First-principles data

When 7.6×10²⁰ cm⁻³ Pb-doped SiC (polytype 3C, F-43m, Si-site dopant fraction 1.56%) (periodic array of neutral dopants, at the undoped r2SCAN lattice, no spin-orbit coupling) is calculated with HSE06 on r²SCAN geometries (remark: not checked against measurements), the doping-induced shift of the lowest VBM-derived level is -0.342 eV, the spectral weight of the lowest VBM-derived level is 12 %, the energy shift upon doping of the second-lowest component of the split valence band maximum is 0.043 eV and the spectral weight of the second-lowest sublevel of the split valence band edge is 86 %.
When BP (space group F-43m) doped with Mg to 1.3×10²¹ cm⁻³ (3.12% substitution of B) (periodic array of neutral dopants, at the undoped r2SCAN lattice, no spin-orbit coupling) is calculated with LAK on r²SCAN geometries (remark: not checked against measurements; its carriers are neither clearly free nor bound; the valence band edge is ill-defined), the doping-induced shift of the lowest VBM-derived level is -0.794 eV, the spectral weight of the lowest VBM-derived level is 27 %, the energy shift upon doping of the second-lowest component of the split valence band maximum is 0.366 eV and the spectral weight of the second-lowest sublevel of the split valence band edge is 70 %.
We ran r²SCAN on hexagonal SiC (4H, P6₃mc) with 1.3×10²¹ Mg atoms/cm³ occupying 2.78% of the Si positions (periodic array of neutral dopants, site beside 4 C (quasi-cubic), at the undoped r2SCAN lattice, site symmetry 3m, no spin-orbit coupling) (remark: not checked against measurements; another form is close in energy, and other methods may prefer it; the valence band edge is ill-defined) and found that its ΔE on doping, lowest split VBM level (minority spin) is -0.122 eV, its host VBM character of the lowest VBM-derived minority-spin level is 74 %, its doping-induced energy shift of the second-lowest VBM sublevel, minority spin is 0.744 eV and its minority-spin spectral weight of the second-lowest VBM sublevel is 23 %.
We ran LAK on r²SCAN geometries on In_Zn-doped Zn2SnO4 (P4122) at 3.12% Zn-site occupancy, 7.7×10²⁰ cm⁻³ (periodic array of neutral dopants, site beside 6 O, at the undoped r2SCAN lattice, site symmetry 2, no spin-orbit coupling) (remark: not checked against measurements; another form is close in energy, and other methods may prefer it) and found that its doping-induced shift of the lowest VBM-derived level is -0.225 eV, its spectral weight of the lowest VBM-derived level is 8 %, its energy shift upon doping of the second-lowest component of the split valence band maximum is -0.005 eV and its spectral weight of the second-lowest sublevel of the split valence band edge is 87 %.
We ran TASK on r²SCAN geometries on substitutionally Sb-doped Zn2SnO4 (P4122) (6.25% of Zn sites, 1.5×10²¹ cm⁻³) (periodic array of neutral dopants, site beside 4 O, at the undoped r2SCAN lattice, site symmetry 2, no spin-orbit coupling) (remark: not checked against measurements) and found that its doping-induced shift of the lowest VBM-derived level is -0.170 eV, its spectral weight of the lowest VBM-derived level is 21 %, its energy shift upon doping of the second-lowest component of the split valence band maximum is -0.076 eV, its spectral weight of the second-lowest sublevel of the split valence band edge is 11 %, its ΔE on doping of the third-lowest level into which the VB edge splits is -0.004 eV and its share of spectral weight in the third-lowest sublevel of the split VBM is 59 %.
When GaAs (F-43m) with Sn on 1.56% of the As sites (3.4×10²⁰ cm⁻³) (periodic array of neutral dopants, at the undoped r2SCAN lattice, no spin-orbit coupling) is calculated with LAK on r²SCAN geometries (remark: not checked against measurements; its carriers are neither clearly free nor bound; the valence band edge is ill-defined), the doping-induced shift of the lowest VBM-derived level is -0.258 eV, the spectral weight of the lowest VBM-derived level is 31 %, the energy shift upon doping of the second-lowest component of the split valence band maximum is 0.195 eV and the spectral weight of the second-lowest sublevel of the split valence band edge is 67 %.
When Si3Ge in the P-4m2 structure with 6.25% substitution of Ge by Mn (7.5×10²⁰ cm⁻³) (ordered alloy, periodic array of neutral dopants, at the undoped r2SCAN lattice, no spin-orbit coupling) is calculated with r²SCAN (remark: not checked against measurements; the valence band edge is ill-defined), the shift of the lowest majority-spin VBM-derived level upon doping is -0.422 eV, the spectral wt. (lowest VB-edge sublevel, maj. spin) is 48 %, the doping-induced energy shift of the second-lowest VBM sublevel, majority spin is 0.632 eV and the majority-spin spectral weight of the second-lowest VBM sublevel is 49 %.
We ran LAK on r²SCAN geometries on heavily lead-doped GaN (P63mc, 6.25% of the gallium replaced, 2.7×10²¹ dopant atoms/cm³) (periodic array of neutral dopants, at the undoped r2SCAN lattice, no spin-orbit coupling) (remark: not checked against measurements; its carriers are neither clearly free nor bound) and found that its ΔE on doping, lowest split VBM level (minority spin) is -0.373 eV, its host VBM character of the lowest VBM-derived minority-spin level is 9 %, its doping-induced energy shift of the second-lowest VBM sublevel, minority spin is 0.090 eV and its minority-spin spectral weight of the second-lowest VBM sublevel is 84 %.